Calculated properties

Ba₁₈AgN₆F₁₇ (P1, No. 1) was studied in r²SCANh, where its calculated bandgap energy equals 1.89 eV. KNaSbAsF₁₀ (P1, No. 1) was studied in r²SCAN+rVV10, where its calculated bandgap energy equals 3.72 eV. Within r²SCAN+rVV10, Na₃NbS₄ (P4̄2₁c, No. 114) is found to have a calculated bandgap energy of 2.12 eV. Within DFT-HSE06, Ga₂CrS₄ (I4̄, No. 82) is found to have a calculated bandgap energy of 2.40 eV. Within DFT-r2SCAN, HfSi₂P₄ (R3m, No. 160) is found to have a calculated bandgap energy of 0.29 eV. Within HSEsol, Ca₈Ga₁₂O₂₅(O₂) (R3m, No. 160) is found to have a calculated bandgap energy of 4.48 eV. Cs₂K₅SbTe₂ (I4/mmm, No. 139) was studied in HSE06+D3, where its calculated bandgap energy equals 1.69 eV. Within r²SCAN+rVV10, ZrSn₂S₆ (P3̄1m, No. 162) is found to have a calculated bandgap energy of 0.84 eV. Within DFT-HSE06, TlIn₃Se₄ (I422, No. 97) is found to have a calculated bandgap energy of 0.62 eV. BeS (R3m) was studied in DFT-HSE06, where its calculated bandgap energy equals 2.92 eV. Experiment gives BeS (F-43m) a band gap of 5.5 eV. Within DFT-HSE06, K2ZnSiSe4 (I-42m) is found to have a calculated bandgap energy of 3.38 eV. Within DFT-HSE06, LaPaO₄ (I4₁/a, No. 88) is found to have a calculated bandgap energy of 4.90 eV. Within DFT-HSE06, LaLuI₆ (R3, No. 146) is found to have a calculated bandgap energy of 4.29 eV. Within DFT-HSE06, Ba2AlNbO6 (Fm-3m) is found to have a calculated bandgap energy of 4.49 eV. Pb₃O₂(OH)₂·H₂O (P4₂/nmc, No. 137) was studied in DFT-HSE06, where its calculated bandgap energy equals 3.97 eV. Cs₁₂LiAg₅BiTa₅Te₂₀Se₄ (F222, No. 22) was studied in DFT-HSE06, where its calculated bandgap energy equals 1.16 eV.